Simulation summary

DFT-r2SCAN predicts that Ti3AgZn4 in Pmmm, orthorhombic has an elastic constant (C44) of 26.0 GPa, an elastic constant (C55) of 94.7 GPa and an elastic constant (C66) of 102 GPa.
DFT-r2SCAN gives CuAgAuZn3 in P21/m an interband ε2 (0.5 eV) of 75, an interband ε2 (0.75 eV) of 27, an interband ε2 (1 eV) of 16, an interband ε2 (1.25 eV) of 17, an interband ε2 (1.5 eV) of 19 and an interband ε2 (2 eV) of 12.
r2SCAN+rVV10 gives Cs2SnSe3 in C2/m, monoclinic a distance to the next valence band of 0.00 eV.
DFT-r2SCAN gives Ti2Pd9In in P4/mmm, tetragonal a permittivity at 633 nm (ε1) of -4.7 and a permittivity at 633 nm (ε2) of 44.
DFT-r2SCAN predicts that Pd8Sn in I4/mmm, tetragonal has a field gradient Vzz (Sn) of 1.29 ×10²¹ V/m² and a field gradient's asymmetry (Sn) of 0.00.
DFT-r2SCAN gives ordered Hf0.5Ti0.5Zn in P4/mmm, tetragonal a volume of 16.4 Å³/atom.
DFT-HSE06 predicts that SrCuBe2F8 in C2/m, monoclinic has a calculated band gap of 4.80 eV.
DFT-r2SCAN predicts that Mn2AuC in R-3m has a resistivity times mean free path along worst axis of 84.0 ×10⁻¹⁶ Ω m².